Calculated properties

Formula & Space group & Functional & Remark & E_f [eV/atom] \\
\hline
Ag1 F3 Mg1 & R-3 & PET-MAD-S 1.6 (machine-learned potential) & - & -2.75 \\
Ti2PdNi3Al2 & P-4m2 & DFT-LDA & - & -0.67 \\
ordered LaGaTe₀.₅Se₁.₅ & Pm & PET-OMat-S (machine-learned potential) & - & -1.33 \\
LiAlTe2O8 & C2/m & DFT (PBEsol) & - & -1.41 \\
Ca4SbTe2Cl & I4/mmm & DFT (PBEsol) & - & -1.60 \\
Cs2InBiIBr5 & P1 & MS-B86bl & doubtful: it includes the strain energy of another functional's geometry & -1.13 \\
ScCo2B2 & Fddd & SevenNet-l3i5 (machine-learned potential) & doubtful: it relaxed to a cell whose proportions differ from the given one's by over 8% & -0.54 \\
Mg4 Rb1 Sr1 & F-43m & DFT-LDA & - & 0.05 \\
ordered YRu₂GeAs₀.₅P₀.₅ & Amm2 & HSE06 hybrid DFT & - & -1.01 \\
ordered HfSi₀.₅Ge₀.₅O₄ & I-4m2 & HSE06 hybrid DFT & - & -3.07 \\
Li1 O6 Pb2 Sc1 & R3 & DFT-LDA & doubtful: it includes the strain energy of another functional's geometry & -2.05 \\
Au1 Cu1 In4 & I422 & SOGGA11 & - & -0.13 \\